Simulation summary

Calculations on cobalt at the rhodium position (Co(Rh)) in V6RhPt [#200] (sublattice concentration 1/4) with LDA yield a DOS within ~0.4 eV of EF of 1.174 states/eV per atom.
Calculations on copper at the platinum position (Cu(Pt)) in Hf6PtSn [#200] (sublattice concentration 1/4) with r2SCAN+SOC yield a DOS within ~0.4 eV of EF of 0.855 states/eV per atom.
With GGA-PBEsol, we obtain for TiCoNiZn [F-43m] a ΔEf of -0.38 eV atom⁻¹.
Calculations on copper at the palladium position (Cu(Pd)) (13-fold site) in Pd3B [#62] (sublattice concentration 1/24) with rev-vdW-DF2 yield a DOS within ~0.4 eV of EF of 0.387 states/eV per atom.
With HSE, we obtain for Ba2SbSnP (010) [#11] (film thickness 6.9 Å) an average nearest-neighbor distance ⟨dNN⟩ of 2.854 angstrom, a slab thickness between the outermost nuclei of 5.340 angstrom and a shortest nearest-neighbor distance of 2.471 angstrom.
Calculations on Ru2CuCo2 [#8] with GGA-PBEsol yield a magnetization M of 0.40 μB/atom.
With v2-sregTM, we obtain for Fe6AlGa [#38] a DOS within ~0.4 eV of EF of 0.687 states/eV per atom, a spin polarisation in the vicinity of the Fermi level of -22.18 % and a highest spin moment of any atom of 2.263 μ_B.
With LDA, we obtain for CsInBr3 (110) [#225] (film thickness 16.1 Å) (remark: doubtful: it includes the strain energy of another functional's geometry) an E_surf of 0.15 J/m2.
Calculations on the (111) surface of Mn2Rh6B [Fm-3m] (8.9 Å film) with HSE yield a magnetization M of 1.15 μB/atom.
Calculations on Sr2ScBiO6 (11-20) [#148] (film thickness 11.6 Å) with HSE yield a calculated lowest direct bandgap of 2.886 eV.
Calculations on a (110) film of BaPdS2 (about 11 Å thick, with Pb for the outermost Ba) with WC yield a conduction band minimum below the vacuum level of 4.14 eV.
Calculations on hafnium at the tantalum position (Hf(Ta)) (site 2 of 2) in 6R-tantalum diselenide (5.56% Hf-doped) with optB88-vdW (remark: doubtful: the cells may differ in a second way, such as a distortion that only some of them made, so their differences needn't come from the stated change) yield a DOS within ~0.4 eV of EF of 0.514 states/eV per atom.